DFT results

When triclinic Tl$_2$SiSe$_3$ (P-1, #2) (biaxially strained by -2.4% in the (001) plane, cell otherwise fixed) is calculated with HSE06 hybrid DFT, the lowest optical phonon at the zone centre (negative if imaginary) is 24.44 cm⁻¹. We ran DFT (PBEsol) on cubic MoCr$_2$Al (Fm-3m, #225) and found that its lowest optical phonon at the zone centre (negative if imaginary) is 207.8 cm⁻¹. When orthorhombic Nb$_5$Pd (Cmmm, #65) is calculated with HSE06 hybrid DFT, the lowest optical phonon at the zone centre (negative if imaginary) is 104.8 cm⁻¹. When monoclinic IrSnTe$_4$ (C2/m, #12) (+3% uniaxial deformation along [001]) is calculated with r2SCAN meta-GGA, the lowest optical phonon at the zone centre (negative if imaginary) is 59.51 cm⁻¹. When W2P3 (P63/mmc) is calculated with DFT-LDA, the lowest optical phonon at the zone centre (negative if imaginary) is -27.20 cm⁻¹. We ran DFT-LDA on rhombohedral La$_2$AsTe (R-3m, #166) (+0.5% (11-20) biaxial strain) and found that its lowest optical phonon at the zone centre (negative if imaginary) is 102.2 cm⁻¹. We ran r2SCAN meta-GGA on rhombohedral Pb$_5$Se$_4$Te (R-3m, #166) (under an applied pressure of 4 GPa) and found that its lowest optical phonon at the zone centre (negative if imaginary) is 35.97 cm⁻¹. When Sn4Se3Te (R-3m) (on the lattice of Pb4Se3Te) is calculated with PET-MAD-S 1.6 (machine-learned potential), the lowest optical phonon at the zone centre (negative if imaginary) is -69.37 cm⁻¹. When trigonal Sn$_3$Ge$_2$Se$_{10}$ (P-3m1, #164) is calculated with r2SCAN+rVV10 (remark: doubtful: it relaxed to a cell whose proportions differ from the given one's by over 8%), the lowest optical phonon at the zone centre (negative if imaginary) is 12.63 cm⁻¹. When YSc3In4 (I4/mmm) is calculated with HSE06 hybrid DFT, the lowest optical phonon at the zone centre (negative if imaginary) is 30.66 cm⁻¹. We ran PET-OMat-S (machine-learned potential) on orthorhombic Zr$_2$Co$_2$Ag (Immm, #71) and found that its lowest optical phonon at the zone centre (negative if imaginary) is 109.0 cm⁻¹. We ran DFT-LDA on ZnTe (F-43m) (+2.25% shear strain between [001] and [110]) and found that its lowest optical phonon at the zone centre (negative if imaginary) is 187.9 cm⁻¹.